DFT results

Ti2AlSr3O9 [P-3m1] was studied in DFT (r2SCAN), where its density of states at the Fermi energy equals 0.28 per eV per atom.
Sr2MnAlSe5 [Cmc21] was studied in r2SCAN+rVV10, where its density of states at the Fermi energy equals 0.38 per eV per atom.
MgAg6Zn [P4/mmm] was studied in DFT (r2SCAN), where its density of states at the Fermi energy equals 0.28 per eV per atom.
IrRuV6 [Amm2] was studied in DFT (r2SCAN), where its density of states at the Fermi energy equals 0.57 per eV per atom.